Calculated properties

Task: estimate the PBEsol on HSE06 geometries result for an Au substitutional in Ge (at the measured lattice, charge 0, spin 1/2, about Cs symmetry, nucleus: Ge with 4 Ge at 2.43 to 2.46 Å, 4.73 Å from the atom with the most spin, mean of 2 alike) (remark: sensitive to the k-mesh; rough, as it's sensitive to the k-mesh; the isotropic part lacks core polarization).
Answer: a_iso(⁷³Ge) -4.87 MHz and anisotropic ⁷³Ge hyperfine coupling constant b (A∥ = a + 2b) -0.93 MHz

Task: estimate the PBEsol on HSE06 geometries result for Y substituting for Ge in hexagonal GeO2 (charge +2, spin 3/2, about C1 symmetry, nucleus: Ge with 4 O at 1.74 to 1.79 Å, 1.79 Å from the atom with the most spin) (remark: a lower, rearranged state exists; a state with opposed spins is lower; the ground state is unsure; the isotropic part lacks core polarization).
Answer: a_iso(⁷³Ge) 9.45 MHz and anisotropic ⁷³Ge hyperfine coupling constant b (A∥ = a + 2b) 0.10 MHz

Task: estimate the DD-PBE0 on HSE06 geometries result for an interstitial Cr atom in zinc-blende Si0.5Ge0.5 (an ordered alloy, charge +1, spin 5/2, about Td symmetry, nucleus: Ge with 4 Si at 2.39 to 2.40 Å, 4.9 Å from the atom with the most spin, mean of 4 alike) (remark: the isotropic part lacks core polarization).
Answer: a_iso(⁷³Ge) -2.09 MHz and anisotropic ⁷³Ge hyperfine coupling constant b (A∥ = a + 2b) -0.13 MHz